Simulation summary

orthorhombic NiGe(001)/L12 NbRh3(100) was studied in r2SCAN+rVV10, where its separation work equals 3.74 J/m2, its shortest interatomic distance across the interface equals 2.32 Å and its junction contact potential equals -0.29 eV.
rock-salt NdSb(100)/tetragonal TaO2(100) was studied in r2SCAN+rVV10, where its separation work equals 0.91 J/m2, its shortest interatomic distance across the interface equals 2.28 Å and its junction contact potential equals -0.43 eV.